Simulation summary

Li4TiO4 (Cmcm), -0.5% uniaxial strain along [001]; DFT (PBE); E_strain 0.109 meV atom⁻¹; σ (uniaxial, tension positive) -0.644 GPa
Pb2TiSnO6 (Fm-3m), -2% uniaxial strain along [110]; DFT (PBE); E_strain 2.710 meV atom⁻¹; σ (uniaxial, tension positive) -3.509 GPa